DFT-r2SCAN predicts that an O atom (bonded to 2 In and 2 Zn; 3.92 Å from the defect) at interstitial H (charge -1; as H on metal; nearest metals Ga at 1.7 Å, Ga at 1.8 Å, Ga at 2.5 Å, In at 2.8 Å and Ga at 3.2 Å) in amorphous InGaZnO4 (cooled at 270 K/ps) (remark: not checked against measurements; a learned potential made the glass; usually not the lowest form at this charge; includes a lasting rearrangement of the glass; without the cell's charged background, about 0.2 eV higher per unit of positive charge; with the core hole its sign may differ) has an initial-state ΔBE(O 1s) vs. the O mean in the defect-free film of -0.13 eV and an initial-state O 1s core-level binding energy shift relative to the same atom in the defect-free structure of -0.14 eV.